Task: estimate the r²SCAN+rVV10 result for FrMgI3 in P63/mmc.
Answer: ratio of bulk modulus to shear modulus 2.38, vl 2.15 km/s, transverse acoustic velocity 1.12 km/s, Debye-averaged speed of sound 1.25 km/s, ΘD 108 K and κ_min 0.21 W/(m·K)

Task: estimate the r2SCAN result for Ba2Ag7In12 in P-6, no. 174.
Answer: average QTAIM atomic volume of Ba 28.3 Å^3, average QTAIM atomic volume of Ag 23.6 Å^3 and average QTAIM atomic volume of In 24.4 Å^3

Task: estimate the r²SCAN+U result for Rb3SrNi2F9 in P-3m1, no. 164.
Answer: electron DOS effective mass 17 m_e, CB effective density of states at room temperature 1.8e+21 cm^-3, energy distance to the next-lowest conduction band with the same spin orientation 0.05 eV and splitting between the top valence band and the next same-spin band 0.00 eV

Q: What does GW (G₀W₀@r²SCAN) give for Ca4SbAsO in I4mm, no. 107?
A: The theoretical direct gap Eg^dir is 2.68 eV, the Z(VBM) is 0.77, the quasiparticle weight at the conduction band minimum is 0.78, the theoretical energy gap including spin-orbit interaction is 2.31 eV and the theoretical minimum direct band gap with spin-orbit coupling is 2.55 eV.

Q: What does r2SCAN give for SmOs4B4 in P42/n, no. 86?
A: The reflectance at 450 nm is 47 %, the reflectance at 550 nm is 48 %, the reflectance at 633 nm is 48 % and the reflectance at 650 nm is 47 %.

Task: estimate the r2SCAN result for Rh3GaAl2 in P4/mmm, no. 123.
Answer: formation energy per atom -1.02 eV/atom

Q: What does r²SCAN+rVV10 give for Cs3Tl2InCl6 in C2/m, no. 12?
A: The zz component of the Tl electric-field-gradient tensor in its principal axis system is 3.29 ×10²¹ V/m², the ηQ(Tl) is 0.00, the zz component of the In electric-field-gradient tensor in its principal axis system is 1.12 ×10²¹ V/m², the ηQ(In) is 0.00, the abs(CQ) for In is 20.8 MHz and the highest zero-field quadrupole resonance frequency of the In nuclei is 3.47 MHz.

Q: What does r2SCAN give for AcNiSbH in P3m1, no. 156?
A: The ħω_p (intraband, unscreened) is 3.70 eV, the smallest principal value of unscreened ħω_p is 3.48 eV, the lowest-energy plasmon is 12.73 eV, the opaque-surface solar absorptance α_sol is 60 %, the visible light transmittance of a 10 nm film is 49 % and the hyperbolic window width is 0.00 eV.

Task: estimate the r2SCAN result for Ca2Au2GaAl3 in Cm.
Answer: zz component of the Ga electric-field-gradient tensor in its principal axis system 2.99 ×10²¹ V/m², ηQ(Ga) 0.74, abs(CQ) for Ga 12.4 MHz and highest zero-field quadrupole resonance frequency of the Ga nuclei 6.71 MHz

Task: estimate the r2SCAN result for La4RuAu in C2/c, no. 15.
Answer: formation energy per atom -0.46 eV/atom

Q: What does r²SCAN+rVV10 give for ZrTi4Te8 in R-3m, no. 166?
A: The average QTAIM atomic volume of Zr is 15.1 Å^3, the average QTAIM atomic volume of Ti is 11.5 Å^3 and the average QTAIM atomic volume of Te is 36.3 Å^3.

Task: estimate the HSE06 result for ordered HgTe0.75Se0.25 in Pmn21, no. 31.
Answer: theoretical energy gap 0.00 eV